Task: estimate the two-component LDA result for FeAsO4 (P-1).
Answer: lifetime of delocalized positrons in the perfect lattice 232 ps

Task: estimate the two-component LDA result for L21 Cu2ZrAl.
Answer: lifetime of delocalized positrons in the perfect lattice 123 ps

Q: What does two-component LDA give for L12 ScAl3 (Pm-3m)?
A: The lifetime of delocalized positrons in the perfect lattice is 159 ps.